Computed values

Task: estimate the HSE06 result for interstitial F in the Si4O5N2/Si(001) interface region (0.6 Å from interface 2 in a-Si4O5N2, bonded to 1 Si for q = +1 and to 1 Si for q = -1) (remark: one site in one model; shallow levels aren't counted; includes a wider rearrangement of the stack; its rebonding leaves an atom further out short of a bond).
Answer: ground-state charge state in the p-type limit (EF at the Si VBM) 1 e and stable charge state with the Fermi level at the conduction band minimum of Si 0.00 e

Task: estimate the TASK result for a silicon vacancy near the interface of HfO2/SiO2 on the (001) surface of Si (interface 1: upper (001) face of Si next to SiO2, distance into Si: 4.4 Å, site coordination: 4 Si) (remark: one site in one model; shallow levels aren't counted; a nearby site is lower; a lower state of another sort isn't counted; the defect moves or rebonds away from this site; a broken-symmetry spin state).
Answer: ground-state charge state in the p-type limit (EF at the Si VBM) 0.00 e and stable charge state with the Fermi level at the conduction band minimum of Si -2 e

Q: What does r²SCAN give for interstitial H near the interface of HfO2 on Si(001) (0.1 Å into the amorphous HfO2 from interface 2, the lower (001) face of Si against HfO2, bonded to 1 O at charge +1, bonded to 1 H at charge -1) (remark: one site in one model; shallow levels aren't counted; the defect moves or rebonds away from this site; its depth differs with its charge)?
A: The ground-state charge state in the p-type limit (EF at the Si VBM) is 1 e and the stable charge state with the Fermi level at the conduction band minimum of Si is -1 e.

Task: estimate the TASK result for interstitial H in the Si2N2O/Si(001) interface region (5.6 Å deep in the Si from interface 1, bonds to 2 Si at charge +1 vs. 1 Si at charge -1) (remark: one site in one model; shallow levels aren't counted; its depth differs with its charge).
Answer: ground-state charge state in the p-type limit (EF at the Si VBM) 1 e and stable charge state with the Fermi level at the conduction band minimum of Si -1 e

Q: What does TASK give for In on Si's site near the interface of Si3N4 on Si(001) (3.9 Å into the Si from interface 1) (remark: one site in one model; shallow levels aren't counted)?
A: The ground-state charge state in the p-type limit (EF at the Si VBM) is 0.00 e and the stable charge state with the Fermi level at the conduction band minimum of Si is -1 e.

Q: What does TASK give for a regular Si-Si bond with added F near the interface of SiO2 on Si(001) (model 2) (1.9 Å into the Si from interface 1) (remark: one site in one model; shallow levels aren't counted; the passivant doesn't stay bonded at the defect; the defect moves or rebonds away from this site; its rebonding leaves an atom further out short of a bond)?
A: The ground-state charge state in the p-type limit (EF at the Si VBM) is 1 e and the stable charge state with the Fermi level at the conduction band minimum of Si is -1 e.